DFT results

Compound; Space group; System; Method; Remark; Result
CaK2Se2; P-3m1; +1.6% biaxial strain in the (10-10) plane; PBEsol+D3(BJ); doubtful; direction-averaged hole mass m_h (harmonic mean) 2.305 mₑ
Rb3Cl2Br; P-3m1; in the unit cell of K3Cl2Br; TPSS; doubtful; direction-averaged hole mass m_h (harmonic mean) 2.124 mₑ
WMoS4; Amm2; -; r2SCAN+rVV10; -; "cell parameter a 3.182 Å; b-axis lattice constant 12.62 Å; cell length c 5.492 Å; crystallographic density D_x 6.143 g cm⁻³; ⟨d_NN⟩ 2.403 Å"
CS14; R-3m; +3% equibiaxial strain in (0001); r2SCAN+D3(BJ); -; "direction-averaged hole mass m_h (harmonic mean) 2.428 mₑ; strain-induced change in total energy 2.723 meV atom⁻¹; half-trace of the in-plane stress tensor (compression negative) 0.523 GPa"
Hf4TiAl3; Fmmm; +1.5% equibiaxial strain in (001); PBEsol+DMFT; -; "max. long-lived d moment (PM state) 0.473 Bohr magnetons; largest equal-time local magnetic moment of any d shell 1.671 Bohr magnetons; quasiparticle mass enhancement 1.151"
MgBi2O4; C2/m; in the unit cell of CdBi2O4; HSE06; -; theoretical bandgap energy 2.66 eV
Mg4Mn3S6Se; R3m; -; PBEsol; -; average volume per atom 22.4 Å^3/atom
MoPt5; P-62m; -; TM; -; density of states N(E) averaged over approximately E_F ± 0.2 eV 1.193 states/eV per atom